First-principles data

bare Cu(111), surface Cu atom (bonded to 9 Cu, and to 3 O and Ru of the adsorbate; 0.2 Å below the adsorbate-free surface's top heavy atom) beside intact adsorbed RuO4, coverage 1.14 per nm² by r2SCAN on r2SCAN+rVV10 geometries -> Bader effective charge of copper in the ground state 0.31 e, final-state Bader charge of Cu, including the core-hole charge 0.81 e